Simulation summary

In2AlN3 (Cmc21), +1% biaxial strain in the (001) plane; PBE; mean atomic volume 14.2 Å³ per atom
Co3 Ni1 (P2/m), +0.5% uniaxial strain parallel to [001]; MACE-MPA-0 (machine-learned potential); mean atomic volume 10.9 Å³ per atom